interstitial hydrogen in amorphous tin zinc oxide (Sn:Zn = 1:1) (simulation cell of 155 atoms, sample ID 5) was studied in HSE06 + transition-state theory with r2SCAN prefactors (remark: a learned potential made the glass; the activation energy is too high, to judge by measurements on In-Ga-Zn oxides), where its activation energy for defect diffusion (charge +1, 100–400 °C) equals 1.18 eV and its common logarithm of the pre-exponential diffusion constant D₀ in cm² s⁻¹, charge state +1, 100 to 400 °C equals -1.7. Within HSE06 + transition-state theory with r2SCAN prefactors, H interstitial in 4:1:1 (In:Sn:Zn) amorphous In-Sn-Zn oxide (simulation cell of 150 atoms, sample ID 6) (remark: a learned potential made the glass; the activation energy is too high, to judge by measurements on In-Ga-Zn oxides) is found to have an activation energy for defect diffusion (charge +1, 100–400 °C) of 1.40 eV and a common logarithm of the pre-exponential diffusion constant D₀ in cm² s⁻¹, charge state +1, 100 to 400 °C of -1.2.